r²SCAN+rVV10 predicts that a Cr-for-Ru substitution in FeSi-type RuGe (1 in 16) (remark: doubtful: the moment doesn't fit the electron count, so bands are partly filled on this k-mesh) has a net spin moment of the cell of 2.74 μB and a largest spin moment on one atom of 2.978 μB.

r²SCAN+rVV10 gives a neutral I interstitial in TiI2O7 (Cmc21) (40-atom cell) (remark: doubtful) a net spin moment of the cell of 0.333 μB and a largest spin moment on one atom of 0.072 μB.

AM05 gives a neutral Cs vacancy (7-fold site) in Cs2Se2O5 (P1) (27-atom cell) a net spin moment of the cell of 1 μB and a largest spin moment on one atom of 0.142 μB.

WC gives a vanadium-for-Si substitution in 3C-SiC (1 in 27) a net spin moment of the cell of 0.993 μB and a largest spin moment on one atom of 0.814 μB.

PBEsol predicts that a Se-for-Al substitution in orthorhombic perovskite ScAlO3 (1 in 8) has a net spin moment of the cell of 1 μB and a largest spin moment on one atom of 0.266 μB.

LDA predicts that Ge substituting for Ga (site 2 of 8) in Ga8P5As3 (P3m1) (1 in 24) (remark: doubtful) has a net spin moment of the cell of 0.009 μB and a largest spin moment on one atom of 0.001 μB.

r2SCAN gives a Eu-for-Ga substitution in rocksalt GaN (1 in 27) a net spin moment of the cell of 6 μB and a largest spin moment on one atom of 6.125 μB.

TASK predicts that a neutral K monovacancy (site 2 of 2) in tetragonal K2CoSnO4 (I-4, tetragonal) (32-atom cell) has a net spin moment of the cell of 13 μB and a largest spin moment on one atom of 2.785 μB.

HSE12 predicts that a Ni-for-In substitution (3-fold site) in rhombohedral In3Se4 (R-3m, rhombohedral) (1 in 12) (remark: doubtful) has a net spin moment of the cell of 1.29 μB.

r²SCAN+D3(BJ)-ATM predicts that a neutral Sr monovacancy (site 2 of 2) in tetragonal Sr4CaTe5 (I4/mmm, tetragonal) (30-atom cell) (remark: doubtful: the moment doesn't fit the electron count, so bands are partly filled on this k-mesh) has a net spin moment of the cell of 1.517 μB and a largest spin moment on one atom of 0.595 μB.

r2SCAN gives a neutral P monovacancy in tetragonal CsCaP (P4/nmm, tetragonal) (48-atom cell) (remark: doubtful: the moment doesn't fit the electron count, so bands are partly filled on this k-mesh) a net spin moment of the cell of 0.750 μB and a largest spin moment on one atom of 0.046 μB.

LDA predicts that an As-for-C substitution (site 5 of 8) in trigonal Zr3Si5C8 (P3m1, trigonal) (1 in 24) (remark: doubtful: the moment doesn't fit the electron count, so bands are partly filled on this k-mesh) has a net spin moment of the cell of 0.885 μB and a largest spin moment on one atom of 0.176 μB.

rev-vdW-DF2 predicts that a neutral Ta monovacancy in cubic LiTaCoAl (F-43m, cubic) (32-atom cell) (remark: doubtful) has a net spin moment of the cell of 1 μB and a largest spin moment on one atom of 0.095 μB.

r²SCAN+D3(BJ) gives a neutral Hf monovacancy in tetragonal ScHfTaO6 (P42nm, tetragonal) (36-atom cell) a net spin moment of the cell of 4 μB and a largest spin moment on one atom of 1.056 μB.

SOGGA gives neutral Zn on the Cr site in rhombohedral Zn2Cr3AlSe8 (R-3m, rhombohedral) (28-atom cell) (remark: doubtful: the moment doesn't fit the electron count, so bands are partly filled on this k-mesh) a net spin moment of the cell of 14.14 μB and a largest spin moment on one atom of 2.940 μB.

PBEsol gives neutral S on the Ag site in orthorhombic CsMgAgS2 (Cmme, orthorhombic) (30-atom cell) (remark: doubtful: the moment doesn't fit the electron count, so bands are partly filled on this k-mesh) a net spin moment of the cell of 0.667 μB and a largest spin moment on one atom of 0.202 μB.